Task: estimate the DD-r2SCAN result for Mn on Si's site in 4H-SiC (P63mc) (on the hexagonal site of Si, net spin 4 μB at charge -1 and 5 μB at charge -2) (remark: such values missed their lab check).
Answer: lattice relaxation energy in charge state -1, starting from the relaxed structure of charge state -2 0.34 eV, mean number of phonons emitted (Huang–Rhys factor) on relaxing in charge state -1 from the charge -2 geometry 4.5, effective phonon energy ħΩ in charge state -1, along the -1/-2 configuration coordinate 66 meV, lattice relaxation energy in charge state -2, starting from the relaxed structure of charge state -1 0.36 eV, mean number of phonons emitted (Huang–Rhys factor) on relaxing in charge state -2 from the charge -1 geometry 4.7 and effective phonon energy ħΩ in charge state -2, along the -1/-2 configuration coordinate 70 meV

Task: estimate the HSE06 ΔSCF on r2SCAN geometries result for a Zn atom (neighbours O at 1.97, 2.00 and 2.04 Å; H at 1.63 Å; nearest metal Zn at 2.67 Å; 1.63 Å from the defect) at an O vacancy holding two H (charge +2; as one H on metal and a hydroxyl; the missing O was bonded to 2 In and 2 Zn; nearest metals Zn at 1.9 Å, Zn at 2.0 Å, In at 2.3 Å, In at 2.7 Å and Ga at 3.5 Å) in amorphous InGaZnO$_{4}$ with a low mass density of 5.24 g cm⁻³ (remark: not checked against measurements; a learned potential made the glass; without the cell's charged background, about 0.2 eV higher per unit of positive charge).
Answer: Zn 2p XPS binding energy shift vs. the mean over Zn atoms in the defect-free film 0.64 eV